DFT results

compound & system & theory & remark & segregation energy from the same sort of site in bulk CuAl2 (negative if bound) (most stable site) [eV] \\
\hline
P substituting for Al at the (211) twin boundary in θ-CuAl2 & 1.36 solute atoms/nm² & PBEsol & not checked against measurements; may include another fault beside the boundary & -0.30 \\